Ga5AlN6 in Cm, +4.5% biaxial strain in the (100) plane, other dimensions held; RPBE; calculated energy band gap: 1.2 eV
magnesium aluminum oxide in R3m, -0.5% biaxial strain in the (0001) plane; PBE; harmonic mean of the directional hole effective masses: 1.762 mₑ; total energy per atom referenced to zero strain: 0.740 meV/atom; ⟨σ∥⟩ (tension positive): -2.142 GPa
Ge1 La1 Pb1 in P-6m2; PBEsol+SOC; density of states within about 0.2 eV of the Fermi energy: 0.610 states/eV per atom; Fermi-surface average of vF: 5.028 10⁵ m/s
cesium germanium triiodide in R3m, -0.5% biaxial strain in the (11-20) plane; PBEsol; strain component in the direction normal to (11-20): 0.345 %
alpha-tantalum metal; PBEsol; bulk modulus B0: 209 GPa [measured: bulk modulus 194 GPa (bcc, ultrasonic)]
Fe5Co3Pt2 in P4/mmm; PET-OMat-S (machine-learned potential); frequency of the lowest Γ-point optical mode (negative values denote imaginary frequencies): 50.05 1/cm
Fe1 Ir3 Mn1 Ni3 in P-4m2; PBEsol; density of states within about 0.2 eV of the Fermi energy: 1.117 states/eV per atom; spin polarization ratio near the Fermi energy: 8.22 %; maximum atom-resolved spin moment: 2.623 μ_B
Ag1 Ga1 O4 Sr2 in P4/mmm; PBE; calculated energy band gap: 1.4 eV
Be1 Co2 Si1 in Fm-3m; PBE; density of states within about 0.2 eV of the Fermi energy: 0.416 states/eV per atom; Fermi-surface average of vF: 3.113 10⁵ m/s
V3RuCo2Si3 in Imm2; LAK; density of states within about 0.2 eV of the Fermi energy: 0.443 states/eV per atom
As2 Ga3 P1 in P3m1; HSE06@PBE; calculated energy band gap: 1.8 eV
ordered HgS0.5Se0.25Te0.25 in P3m1, P3m1 order with 10% unlike pairs; PBE+D3; energy difference ΔE with respect to the P3m1 arrangement having 20% dissimilar-atom pairs: -0.081 meV/atom
silicon in Ia-3; r2SCAN (remark: doubtful: it includes the strain energy of another functional's geometry); energy difference ΔE relative to the diamond-type (A4) structure: 186.2 meV/atom
Ag2 Pt1 in I4/mmm; TPSS; density of states within about 0.2 eV of the Fermi energy: 0.407 states/eV per atom; Fermi-surface average of vF: 8.352 10⁵ m/s
cubic RbPbI3 in Pm-3m; PBEsol0; calculated direct band gap: 2.466 eV
Cd1 O2 Sn1 in P4mm; r²SCAN+rVV10 (remark: doubtful: it includes the strain energy of another functional's geometry); E_form: -1.2 eV per atom